First-principles data

amorphous In-Ga-Zn oxide (In:Ga:Zn = 4:1:1), O atom (bonded to 4 In; 3.44 Å from the defect) at an O vacancy with one H 4.2 Å away (charge -1; as H on metal; the missing O was bonded to 1 In and 2 Ga; the metals nearest to the vacant site are Zn at 1.7 Å, In at 1.8 Å, In at 2.3 Å, In at 2.4 Å and Ga at 3.5 Å) / r2SCAN meta-GGA (remark: such values missed their lab check; a learned potential made the glass; metals trap two of the electrons, and in HSE06 such forms are almost never as stable as charge +1) / ¹⁷O quadrupolar coupling constant C_Q 0.75 MHz / asymmetry ηQ of the quadrupole coupling tensor 0.55
amorphous ternary oxide containing gallium and zinc in a mole ratio of 2 to 1, O atom (bonded to 1 Ga and 2 Zn; 2.91 Å from the defect) at an O vacancy with one H 2.3 Å away (charge -1; as H on metal; the missing O was bonded to 2 Ga and 1 Zn; the metals nearest to the vacant site are Zn at 1.2 Å, Ga at 1.7 Å, Ga at 2.5 Å, Ga at 3.0 Å and Ga at 3.1 Å) / r2SCAN meta-GGA (remark: such values missed their lab check; a learned potential made the glass; metals trap two of the electrons) / ¹⁷O quadrupolar coupling constant C_Q 4.40 MHz / asymmetry ηQ of the quadrupole coupling tensor 0.62
amorphous ternary oxide containing gallium and zinc in a mole ratio of 5 to 1, O atom (bonded to 3 Ga; 2.87 Å from the defect) at an O vacancy (charge +2; the missing O was bonded to 2 Ga and 1 Zn; nearest metals Zn at 2.1 Å, Ga at 2.4 Å, Ga at 2.6 Å, Ga at 2.9 Å and Ga at 3.2 Å) / r2SCAN meta-GGA (remark: such values missed their lab check; a learned potential made the glass) / ¹⁷O quadrupolar coupling constant C_Q 6.43 MHz / asymmetry ηQ of the quadrupole coupling tensor 0.56
amorphous ternary oxide containing gallium and zinc in a mole ratio of 1 to 5, O atom (bonded to 4 Zn; 3.14 Å from the defect) at an O vacancy holding two H (charge 0; as two H on metals; the missing O was bonded to 1 Ga and 3 Zn; nearest metals Ga at 1.8 Å, Zn at 2.0 Å, Zn at 2.7 Å, Zn at 2.8 Å and Zn at 3.1 Å) / HSE06 on r2SCAN geometries (remark: such values missed their lab check; a learned potential made the glass) / ¹⁷O quadrupolar coupling constant C_Q 1.48 MHz
amorphous In-Ga-Zn oxide (In:Ga:Zn = 3:1:1), O atom (bonded to 3 In and 1 Ga at 1.86 to 2.65 Å), defect-free, quenched sample 6 / r2SCAN meta-GGA (remark: such values missed their lab check; a learned potential made the glass; the sign means little, as η is near 1) / ¹⁷O quadrupolar coupling constant C_Q 2.21 MHz / asymmetry ηQ of the quadrupole coupling tensor 0.98
amorphous ternary oxide containing indium and zinc in a mole ratio of 2 to 1, O atom (bonded to 3 In and 1 Zn; 3.42 Å from the defect) at interstitial H (charge -1; as H on metal; nearest metals Zn at 1.7 Å, In at 1.9 Å, Zn at 2.8 Å, Zn at 3.0 Å and Zn at 3.4 Å) / r2SCAN meta-GGA (remark: such values missed their lab check; a learned potential made the glass; usually not the lowest form at this charge; includes a lasting rearrangement of the glass; the sign means little, as η is near 1) / ¹⁷O quadrupolar coupling constant C_Q 2.70 MHz / asymmetry ηQ of the quadrupole coupling tensor 0.94
low-density non-crystalline InGaZnO4 (mass density 5.24 g/cm³), O atom (bonded to 2 In, 1 Ga and 1 Zn; 2.67 Å from the defect) at an O vacancy with one H 2.6 Å away (charge -1; as H on metal; the missing O was bonded to 2 In and 2 Zn; the metals nearest to the vacant site are In at 1.6 Å, In at 2.0 Å, Zn at 2.2 Å, Zn at 2.3 Å and Ga at 3.4 Å) / LAK on r2SCAN geometries (remark: such values missed their lab check; a learned potential made the glass; metals trap two of the electrons, and in HSE06 such forms are almost never as stable as charge +1) / ¹⁷O quadrupolar coupling constant C_Q 2.78 MHz
amorphous In-Ga oxide (In:Ga = 2:1), O atom (bonded to 1 In and 2 Ga; 2.53 Å from the defect) at an O vacancy (charge +2; the missing O was bonded to 3 In and 1 Ga; nearest metals Ga at 1.8 Å, In at 2.1 Å, In at 2.1 Å, In at 2.6 Å and Ga at 3.8 Å) / HSE06 on r2SCAN geometries (remark: such values missed their lab check; a learned potential made the glass; includes a lasting rearrangement of the glass) / ¹⁷O quadrupolar coupling constant C_Q 4.00 MHz
amorphous ternary oxide containing indium and zinc in a mole ratio of 5 to 1, O atom (bonded to 2 In and 2 Zn; 3.10 Å from the defect) at an O vacancy with one H 2.8 Å away (charge -1; as H on metal; the missing O was bonded to 2 In and 1 Zn; the metals nearest to the vacant site are In at 1.8 Å, Zn at 1.9 Å, In at 2.5 Å, Zn at 2.7 Å and In at 3.6 Å) / r2SCAN meta-GGA (remark: such values missed their lab check; a learned potential made the glass; it may ionize in a larger cell; metals trap two of the electrons, and in HSE06 such forms are almost never as stable as charge +1) / ¹⁷O quadrupolar coupling constant C_Q -3.61 MHz / asymmetry ηQ of the quadrupole coupling tensor 0.64
amorphous In-Ga-Zn-O (In:Ga:Zn = 3:2:1), O atom (bonded to 1 In, 1 Ga and 1 Zn; to 1 In, 1 Ga and 2 Zn without the defect; 3.68 Å from the defect) at interstitial H (charge +1; as a hydroxyl; nearest metals Ga at 2.5 Å, In at 2.6 Å, Ga at 2.6 Å, In at 2.7 Å and In at 2.8 Å) / r2SCAN meta-GGA (remark: such values missed their lab check; a learned potential made the glass) / ¹⁷O quadrupolar coupling constant C_Q 4.40 MHz / asymmetry ηQ of the quadrupole coupling tensor 0.72
amorphous ternary oxide containing indium and gallium in a mole ratio of 1 to 1, O atom (bonded to 1 In and 2 Ga at 1.86 to 2.15 Å) (the higher in coupling of 2 such), quenched sample no. 6, free of defects / HSE06 on r2SCAN geometries (remark: such values missed their lab check; a learned potential made the glass) / ¹⁷O quadrupolar coupling constant C_Q 5.51 MHz
amorphous In-Ga-Zn-O (In:Ga:Zn = 1:3:2), O atom (bonded to 2 In and 2 Zn; 2.99 Å from the defect) at an O vacancy (charge 0; the missing O was bonded to 1 In and 2 Zn; nearest metals Zn at 1.8 Å, In at 1.8 Å, Zn at 1.8 Å, In at 3.4 Å and In at 3.4 Å) / HSE06 on r2SCAN geometries (remark: such values missed their lab check; a learned potential made the glass) / ¹⁷O quadrupolar coupling constant C_Q 0.77 MHz
amorphous ternary oxide containing indium and gallium in a mole ratio of 1 to 2, O atom (bonded to 1 In and 2 Ga at 1.85 to 2.13 Å) (the 2nd highest in coupling of 3 such), quenched sample no. 8, free of defects / HSE06 on r2SCAN geometries (remark: such values missed their lab check; a learned potential made the glass) / ¹⁷O quadrupolar coupling constant C_Q 6.18 MHz
glassy Ga2O3, O atom (bonded to 3 Ga at 1.89 to 1.95 Å), quenched sample no. 8, free of defects / HSE06 on r2SCAN geometries (remark: such values missed their lab check; a learned potential made the glass) / ¹⁷O quadrupolar coupling constant C_Q 6.01 MHz
amorphous In-Ga-Zn-O (In:Ga:Zn = 2:1:2), O atom (bonded to 1 In, 1 Ga and 1 Zn; 3.84 Å from the defect) at an O vacancy with one H 2.2 Å away (charge -1; as H on metal; the missing O was bonded to 1 In and 3 Zn; the metals nearest to the vacant site are Zn at 1.5 Å, In at 1.9 Å, Zn at 2.4 Å, Zn at 2.5 Å and Zn at 3.7 Å) / HSE06 on r2SCAN geometries (remark: such values missed their lab check; a learned potential made the glass; metals trap two of the electrons, and in HSE06 such forms are almost never as stable as charge +1) / ¹⁷O quadrupolar coupling constant C_Q 4.69 MHz
amorphous In-Ga-Zn-O (In:Ga:Zn = 1:4:1), O atom (bonded to 1 In and 2 Ga; 2.40 Å from the defect) at interstitial H (charge -1; as H on metal; nearest metals In at 1.7 Å, Ga at 2.6 Å, In at 2.7 Å, Ga at 2.8 Å and Zn at 2.8 Å) / r2SCAN meta-GGA (remark: such values missed their lab check; a learned potential made the glass; usually not the lowest form at this charge) / ¹⁷O quadrupolar coupling constant C_Q 5.69 MHz / asymmetry ηQ of the quadrupole coupling tensor 0.56
amorphous In-Ga-Zn-O (In:Ga:Zn = 5:1:3), O atom (bonded to 3 In and 1 Zn; 3.84 Å from the defect) at an O vacancy (charge +2; the missing O was bonded to 2 In and 2 Zn; nearest metals In at 2.1 Å, Zn at 2.2 Å, In at 2.6 Å, Zn at 2.8 Å and In at 3.4 Å) / LAK on r2SCAN geometries (remark: such values missed their lab check; a learned potential made the glass) / ¹⁷O quadrupolar coupling constant C_Q -2.11 MHz
amorphous In-Ga-Zn-O (In:Ga:Zn = 5:1:6), O atom (neighbours Zn at 1.98 Å (which has 3 O), In at 2.05 Å (3 O), In at 2.20 Å (6 O), Zn at 2.38 Å (5 O); 2.9 Å from the defect) at an O vacancy holding one H (charge -1; as H on metal; the missing O was bonded to 1 In and 2 Zn; nearest metals Zn at 1.9 Å, Zn at 2.0 Å, In at 2.4 Å, In at 2.7 Å and Zn at 2.8 Å) / LAK on r2SCAN geometries (remark: such values missed their lab check; a learned potential made the glass; metals trap two of the electrons, and in HSE06 such forms are almost never as stable as charge +1) / ¹⁷O quadrupolar coupling constant C_Q -2.07 MHz / asymmetry ηQ of the quadrupole coupling tensor 0.70
amorphous In-Ga-Zn-O (In:Ga:Zn = 2:3:1), O atom (bonded to 1 In, 2 Ga and 1 Zn; 3.81 Å from the defect) at interstitial H (charge -1; as a hydroxyl; nearest metals Ga at 2.5 Å, In at 2.7 Å, In at 2.8 Å, In at 3.0 Å and Ga at 3.0 Å) / r2SCAN meta-GGA (remark: such values missed their lab check; a learned potential made the glass; it may ionize in a larger cell; metals trap two of the electrons, and in HSE06 such forms are almost never as stable as charge +1) / ¹⁷O quadrupolar coupling constant C_Q -1.71 MHz / asymmetry ηQ of the quadrupole coupling tensor 0.84
amorphous ternary oxide containing gallium and zinc in a mole ratio of 1 to 1, O atom (bonded to 1 Ga and 2 Zn at 1.79 to 1.97 Å), quenched sample no. 6, free of defects / r2SCAN meta-GGA (remark: such values missed their lab check; a learned potential made the glass) / ¹⁷O quadrupolar coupling constant C_Q 5.83 MHz / asymmetry ηQ of the quadrupole coupling tensor 0.75
amorphous ternary oxide containing indium and gallium in a mole ratio of 1 to 5, O atom (bonded to 1 In and 2 Ga; 3.10 Å from the defect) at an O vacancy holding one H (charge -1; as H on metal; the missing O was bonded to 1 In and 2 Ga; nearest metals Ga at 1.4 Å, Ga at 1.6 Å, In at 2.4 Å, Ga at 2.9 Å and Ga at 3.4 Å) / r2SCAN meta-GGA (remark: such values missed their lab check; a learned potential made the glass; metals trap two of the electrons, and in HSE06 such forms are almost never as stable as charge +1) / ¹⁷O quadrupolar coupling constant C_Q 6.26 MHz / asymmetry ηQ of the quadrupole coupling tensor 0.50
amorphous In-Zn oxide (In:Zn = 1:1), O atom (bonded to 1 In and 3 Zn; 3.32 Å from the defect) at an O vacancy holding one H (charge +1; as H on metal; the missing O was bonded to 1 In and 2 Zn; nearest metals Zn at 1.7 Å, Zn at 1.9 Å, In at 2.2 Å, Zn at 3.3 Å and Zn at 3.5 Å) / LAK on r2SCAN geometries (remark: such values missed their lab check; a learned potential made the glass; the sign means little, as η is near 1) / ¹⁷O quadrupolar coupling constant C_Q -2.23 MHz
amorphous In-Ga-Zn-O (In:Ga:Zn = 1:2:1), O atom (bonded to 2 Ga and 1 Zn at 1.82 to 1.91 Å), quenched sample no. 8, free of defects / HSE06 on r2SCAN geometries (remark: such values missed their lab check; a learned potential made the glass) / ¹⁷O quadrupolar coupling constant C_Q 6.19 MHz
amorphous In-Ga-Zn-O (In:Ga:Zn = 2:1:3), O atom (bonded to 2 In and 1 Ga at 1.90 to 2.10 Å), quenched sample no. 6, free of defects / r2SCAN meta-GGA (remark: such values missed their lab check; a learned potential made the glass) / ¹⁷O quadrupolar coupling constant C_Q 5.18 MHz / asymmetry ηQ of the quadrupole coupling tensor 0.71